DFT-HSE06 run on a-In–Ga–Zn–O with cation ratio In:Ga:Zn = 3:2:1, O vacancy (charge +1; the missing O was bonded to 3 In and 1 Ga; nearest metals Ga at 1.5 Å, In at 1.9 Å, In at 2.3 Å, In at 2.9 Å and Ga at 3.7 Å) (remark: not checked against measurements; a learned potential made the glass) finished: relative energy E_rel (zero at the mean of the two neighboring charge states, positive for a never-stable form) = 1.36 eV
DFT-HSE06 run on amorphous In-Zn oxide (In:Zn = 1:2), O vacancy (charge +1; the missing O was bonded to 2 In and 1 Zn; nearest metals Zn at 1.7 Å, In at 2.1 Å, In at 2.1 Å, Zn at 2.9 Å and Zn at 3.2 Å) (remark: not checked against measurements; a learned potential made the glass) finished: relative energy E_rel (zero at the mean of the two neighboring charge states, positive for a never-stable form) = 1.30 eV
DFT-HSE06 run on a-In-Ga-O (cation ratio In:Ga = 2:1), O vacancy (charge +1; the missing O was bonded to 2 In and 1 Ga; nearest metals In at 2.0 Å, Ga at 2.0 Å, In at 2.0 Å, In at 3.5 Å and In at 3.9 Å) (remark: not checked against measurements; a learned potential made the glass; the structure isn't a minimum in HSE06; it may ionize in a larger cell) finished: relative energy E_rel (zero at the mean of the two neighboring charge states, positive for a never-stable form) = 1.07 eV
DFT-HSE06 run on amorphous Ga2O3, O vacancy holding one H (charge 0; as H on metal; the missing O was bonded to 3 Ga; nearest metals Ga at 1.9 Å, Ga at 2.2 Å, Ga at 2.3 Å, Ga at 3.0 Å and Ga at 3.5 Å) (remark: not checked against measurements; a learned potential made the glass) finished: relative energy E_rel (zero at the mean of the two neighboring charge states, positive for a never-stable form) = 1.09 eV
DFT-HSE06 run on amorphous Ga-Zn oxide (Ga:Zn = 5:1), O vacancy holding one H (charge 0; as H on metal; the missing O was bonded to 2 Ga and 1 Zn; nearest metals Ga at 1.6 Å, Zn at 2.1 Å, Ga at 2.8 Å, Ga at 3.1 Å and Ga at 3.2 Å) (remark: not checked against measurements; a learned potential made the glass) finished: relative energy E_rel (zero at the mean of the two neighboring charge states, positive for a never-stable form) = 1.29 eV
DFT-HSE06 run on a-In-Zn-O (cation ratio In:Zn = 1:3), interstitial H (charge 0; as H on metal; nearest metals Zn at 1.7 Å, Zn at 1.8 Å, Zn at 2.8 Å, Zn at 2.9 Å and In at 2.9 Å) (remark: not checked against measurements; a learned potential made the glass; the structure isn't a minimum in HSE06) finished: energy gained per defect on disproportionation into the two neighbouring charge states, positive if this form is never stable, hydride only at -1 = 2.01 eV
DFT-HSE06 run on a-In-Ga-O (cation ratio In:Ga = 1:5), interstitial H (charge 0; as unbonded H; nearest metals Ga at 2.2 Å, Ga at 2.9 Å, Ga at 3.0 Å, Ga at 3.1 Å and Ga at 3.1 Å) (remark: not checked against measurements; a learned potential made the glass) finished: energy gained per defect on disproportionation into the two neighbouring charge states, positive if this form is never stable, hydride only at -1 = 1.96 eV